First-principles data

## Nb on W's site beside Cl on S's site in free-standing monolayer 2H-WS2
DFT-HSE06 results
most stable charge state for EF at midgap: 0.00 e
only stable defect charge: 0.00 e

## (NO)_Se defect in isolated 1L 1T-PtSe2
rev-vdW-DF2 results
most stable charge state for EF at midgap: 0.00 e

## Hf on Mo's site beside an adatom of H in free-standing monolayer 2H-MoTe2
DFT-HSE06 results
most stable charge state for EF at midgap: -1 e
most positive stable charge state: 0.00 e
lowest accessible stable charge state q: -1 e

## intralayer interstitial H in free-standing monolayer PtS2 (1T phase)
r²SCAN+rVV10 results
most stable charge state for EF at midgap: 0.00 e

## alpha-germanium(II) telluride, oxygen replacing tellurium (O_Te), with the pure elements as reservoirs
rev-vdW-DF2 with HSE06 band edges results
remark: not checked against measurements
stable charge state q at midgap EF: -3 e

## Mo on W's site in free-standing monolayer WSe2 (2H) under 2% biaxial compression
rev-vdW-DF2 results
most stable charge state for EF at midgap: 0.00 e

## As on Ga's site in free-standing monolayer GaSe
DFT-HSE06 results
remark: a charge is only barely stable
most stable charge state for EF at midgap: 0.00 e
most positive stable charge state: 2 e
lowest accessible stable charge state q: -2 e